Calculated properties

1. fluorite-type CoSi2 (Fm-3m), interstitial Zn: DFT-r2SCAN net spin moment change of the simulation cell after inserting one zinc atom 0.00 μ_B
2. NiCu15 (P-6m2), interstitial Zn: DFT-r2SCAN net spin moment change of the simulation cell after inserting one zinc atom 0.00 μ_B
3. Hf2Al4C5 (R-3m), interstitial Zn: DFT-r2SCAN net spin moment change of the simulation cell after inserting one zinc atom 0.00 μ_B
4. BaCu10P4 (C2/m), interstitial Zn: DFT-r2SCAN net spin moment change of the simulation cell after inserting one zinc atom 0.00 μ_B
5. SrNb4O6 (P4/mmm), interstitial Zn: DFT-r2SCAN net spin moment change of the simulation cell after inserting one zinc atom 0.00 μ_B
6. mercury cadmium selenide Hg₂CdSe₃ (No. 9), point defect Znᵢ: r2SCAN+rVV10 net spin moment change of the simulation cell after inserting one zinc atom 0.00 μ_B